Q: What does transition-state theory on rev-vdW-DF2//r2SCAN+rVV10 give for the reaction [C4H9S]* + ZrCp(NMe2)3 → NMe2* + [C4H9S]Zr(C5H5)(NMe2)2 (ZrCp(NMe2)3 = (cyclopentadienyl)tris(dimethylamido)zirconium) at a full inhibitor layer of butanethiol (bound by BuSH + OH* → C4H9S* + H2O; 3.3 per nm²) on amorphous HfO2 film surface with an areal OH density of 6.7/nm² (at a gas pressure of 10 Pa, in a 1.19 nm² simulation cell) (remark: not checked against measurements; from a constrained structure, not a true saddle; one patch of a glass that a learned potential made; with estimated vibrations)?
A: The log10 of the net rate per site in s⁻¹, ignoring competing reactions (150 °C) is -15.1, the log10 of the net rate per site in s⁻¹, ignoring competing reactions (250 °C) is -13.2 and the log10 of the net rate per site in s⁻¹, ignoring competing reactions (350 °C) is -12.0.